Calculated properties

[r2SCAN with HSE06 band edges] LaSi/Si(001), with segregated B (remark: this method failed its lab check): n-type Schottky barrier = 0.33 eV, p-type Schottky barrier = 0.79 eV
[r2SCAN+rVV10 with HSE06 band edges] I4/mmm TiAl3(001) on I-42d MgSiAs2(101) (remark: this method failed a lab check: a barrier's change between two metals on one substrate): n-type Schottky barrier = 0.79 eV, p-type Schottky barrier = 0.97 eV
[r2SCAN+rVV10 with HSE06 band edges] hexagonal Ho(10-10)/trigonal SiO2(10-10) (remark: this method failed a lab check: a barrier's change between two metals on one substrate; 4f levels left out): n-type Schottky barrier = 1.78 eV, p-type Schottky barrier = 6.09 eV
[r2SCAN+rVV10 with HSE06 band edges] Ni(001) on diamond-type C(110): n-type Schottky barrier = 4.09 eV; vs observed: Ni on C (diamond): Schottky barrier for electrons = 4.3 eV (film, (111) face, P-doped, oxygen-terminated surface, approximate, same for other metals)
[r2SCAN with HSE06 band edges] Y5Si3/Si(111), with segregated C (remark: this method failed its lab check): n-type Schottky barrier = 0.35 eV, p-type Schottky barrier = 0.77 eV
[r2SCAN+rVV10 with HSE06 band edges] Bi(0001) on K-ended KMgF3(001) (cubic perovskite structure): n-type Schottky barrier = 5.55 eV
[r2SCAN+rVV10 with HSE06 band edges] cubic LaRh2(111)/rhombohedral Al2O3(0001) (remark: this method failed a lab check: a barrier's change between two metals on one substrate): n-type Schottky barrier = 3.65 eV, p-type Schottky barrier = 4.54 eV
[r2SCAN+rVV10 with HSE06 band edges] TiSi2(001) [Fddd]/trigonal SrMg2Bi2(0001) (remark: this method failed a lab check: a barrier's change between two metals on one substrate): n-type Schottky barrier = 0.44 eV
[r2SCAN with HSE06 band edges] Zr2Ga/CdS(000-1) (remark: this method failed its lab check): n-type Schottky barrier = 0.15 eV, p-type Schottky barrier = 2.01 eV
[r2SCAN] Se-doped NiSi(101)/Si(111) interface (Se on Si site), 1.95×10¹⁴/cm² (remark: an idealized interface; this method failed its lab check): electron barrier height = 0.26 eV, φB,p = 0.52 eV
[r2SCAN+rVV10 with HSE06 band edges] Cu(111) on BeO(10−10): n-type Schottky barrier = 5.17 eV
[r2SCAN with HSE06 band edges] Sr/BeTe(110) (remark: this method failed a lab check: a barrier's change between two contacts on one III–V crystal; this method failed a lab check: a barrier's change between two nitrides or other such compounds on Si or Ge): n-type Schottky barrier = 1.04 eV, p-type Schottky barrier = 1.37 eV
[r2SCAN+rVV10 with HSE06 band edges] TaN(10-10) [P-6m2]/cubic Lu2O3(110) (remark: this method failed a lab check: a barrier's change between two metals on one substrate): n-type Schottky barrier = 2.02 eV, p-type Schottky barrier = 3.70 eV
[r2SCAN with HSE06 band edges] ScCo/AlN(0001) (remark: this method failed its lab check): n-type Schottky barrier = 2.51 eV, p-type Schottky barrier = 3.10 eV
[r2SCAN+rVV10 with HSE06 band edges] orthorhombic CrB4(001)/trigonal CaZn2As2(0001) (remark: this method failed a lab check: a barrier's change between two metals on one substrate): n-type Schottky barrier = 0.83 eV, p-type Schottky barrier = 0.38 eV
[r2SCAN+rVV10 with HSE06 band edges] Sb(0001) on brookite-type TiO2(110): n-type Schottky barrier = 0.56 eV
[r2SCAN with HSE06 band edges] PtBi2/Si(110) (remark: this method failed its lab check): n-type Schottky barrier = 0.74 eV, p-type Schottky barrier = 0.38 eV
[r2SCAN+rVV10 with HSE06 band edges] CoSi2(111) contact to 1L WS2 (remark: this method failed a lab check: a barrier's change between two contacts, against spectra): n-type Schottky barrier = 1.285 eV, p-type Schottky barrier = 0.781 eV
[r2SCAN+rVV10 with HSE06 band edges] monolayer h-BN on Ag(111): n-type Schottky barrier = 2.672 eV, p-type Schottky barrier = 2.949 eV
[r2SCAN with HSE06 band edges] Ti4P3/β-Ga2O3(001) (remark: this method failed its lab check): n-type Schottky barrier = -0.05 eV, p-type Schottky barrier = 4.24 eV
[r2SCAN+rVV10 with HSE06 band edges] TiAl(101) on LaAlO3(10−14) (rhombohedral perovskite structure): n-type Schottky barrier = 0.98 eV
[r2SCAN+rVV10 with HSE06 band edges] rhombohedral Bi(01-12)/cubic MgO(100) (remark: this method failed a lab check: a barrier's change between two metals on one substrate): n-type Schottky barrier = 4.25 eV, p-type Schottky barrier = 2.44 eV
[r2SCAN+rVV10 with HSE06 band edges] cubic BaMoO3(100)/SiC(110) [F-43m] (remark: this method failed a lab check: a barrier's change between two metals on one substrate): n-type Schottky barrier = 0.97 eV, p-type Schottky barrier = 1.25 eV
[r2SCAN+rVV10 with HSE06 band edges] cubic FeCo(110)/cubic Li2Te(111) (remark: this method failed a lab check: a barrier's change between two metals on one substrate): n-type Schottky barrier = 0.97 eV, p-type Schottky barrier = 1.95 eV
[r2SCAN with HSE06 band edges] Ti3Ir/AlAs(110) (remark: this method failed its lab check): n-type Schottky barrier = 0.68 eV, p-type Schottky barrier = 1.31 eV
[r2SCAN with HSE06 band edges] FeSn/4H-SiC(0001) (remark: this method failed its lab check): n-type Schottky barrier = 1.28 eV, p-type Schottky barrier = 1.85 eV
[r2SCAN with HSE06 band edges] ZrGe2/c-BN(110) (remark: this method failed its lab check): n-type Schottky barrier = 2.48 eV, p-type Schottky barrier = 3.30 eV
[r2SCAN+rVV10 with HSE06 band edges] Pb(001) on Ca-ended CaZrO3(010) (orthorhombic perovskite structure): n-type Schottky barrier = 2.23 eV
[r2SCAN with HSE06 band edges] Ti2Pd/3C-SiC(110) (remark: this method failed its lab check): n-type Schottky barrier = 0.16 eV, p-type Schottky barrier = 2.06 eV
[r2SCAN] chlorine on an interstitial interface site of a PtSi(001) film on Si(001), 0.84×10¹⁴/cm² (remark: another sort of site lies lower; the Fermi level reaches a band edge; an idealized interface; this method failed its lab check): electron barrier height = 0.69 eV, φB,p = 0.09 eV
[r2SCAN+rVV10 with HSE06 band edges] hexagonal Pt2Si3(0001)/monoclinic La2SiO5(100) (remark: this method failed a lab check: a barrier's change between two metals on one substrate): n-type Schottky barrier = 2.17 eV, p-type Schottky barrier = 4.07 eV
[r2SCAN+rVV10 with HSE06 band edges] CuAu(101) on BaF2(110) (fluorite structure): n-type Schottky barrier = 4.10 eV